Simulation summary

With DD-RSH-CAM, we obtain for a substitutional Au impurity at the Al site (Au<sub>Al</sub>) in Al<sub>8</sub>SbAs<sub>7</sub> (F-43m, No. 216) (ordered alloy, 16e Wyckoff site, mixed As3Sb1 coordination shell, average bond length 2.49 Å) (remark: may be too deep) an emission FWHM at room temperature for electron capture in charge state 0 of 0.20 eV.
Calculations on a normally bonded Si-Si pair close to the interface in SiO<sub>2</sub>-on-Si(001) model 2 (1.9 Å into the Si from interface 1, total charge 0, reaction: Si-Si + HF → Si-F + H-Si) with r²SCAN + transition-state theory with a kT/h prefactor (remark: one path at one site in one model; an end point may not be fully relaxed; the reactants have a lower arrangement; not checked against measurements) yield a decadic logarithm of the forward rate constant in 1/s, corrected for zero-point energy, at 125 °C of -4.2 and a decadic logarithm of the forward rate constant in 1/s, corrected for zero-point energy, at 400 °C of 3.0.
Calculations on a substitutional F impurity at the O site neighboring a substitutional Zr impurity at the Hf site (F<sub>O</sub>–Zr<sub>Hf</sub>) in monoclinic HfO<sub>2</sub> (charge +1, on the O site with 3 Hf at 2.04 to 2.14 Å, atom: Zr with 6 O at 2.04 to 2.22 Å and 1 F at 2.30 Å, part of the defect) with r2SCAN meta-GGA yield a QTAIM atomic charge of Zr in the ground state of 2.67 e.
With rev-vdW-DF2, we obtain for subsurface F interstitial at the Al-terminated θ-CuAl<sub>2</sub>(001) surface (1.4 F nm⁻², minimum-energy subsurface site no deeper than 2.15 Å) a frozen-host frequency of the lowest-lying of the three vibrational modes of the fluorine atom of 202 cm⁻¹, a vibrational wavenumber of F in the frozen host (intermediate mode of three) of 209 cm⁻¹ and a highest of the three vibrational frequencies of F (host atoms fixed) of 463 cm⁻¹.